Computed values

Q: What does DFT (PBEsol) give for the (0 1 0) surface plane of monoclinic Hf2RuSi2 (C2/m) (8.0 Å slab)?
A: The specific surface energy is 2.65 J/m².

Task: estimate the r²SCAN-L result for monoclinic SrScAgTe3 (P2_1/m) (remark: doubtful: it includes the strain energy of another functional's geometry).
Answer: heat of formation -1.25 eV per atom